Task: estimate the DFT-PBEsol result for tetragonal ordered Mg0.2Cd0.8S (space group #119).
Answer: polarization-averaged long-wavelength refractive index 2.410

Q: What does B3PW91 give for CuZn2AlS4 (space group I-4)?
A: The calculated direct band gap is 3.252 eV.

Task: estimate the DFT-r2SCAN result for B2 PdAl (space group Pm-3m) (-1.2% biaxial strain in the (001) plane) (remark: doubtful: the k-mesh, or the interpolation on it, may be too coarse; without LO-TO splitting).
Answer: highest optical phonon frequency at Γ 243 cm^-1

Task: estimate the DFT-r2SCAN result for monoclinic In2SnBr2I2 (space group #12).
Answer: volume per atom 38.1 Å³/atom